Computed values

Task: estimate the TASK result for the calcium magnesium tungsten nitride Ca₂MgWN₄ in Pmn2₁.
Answer: electron effective mass 1.72 m_e

Task: estimate the r2SCAN-L result for ordered K₂LiAl₀.₅Ga₀.₅P₂ in I222.
Answer: electron effective mass 0.71 m_e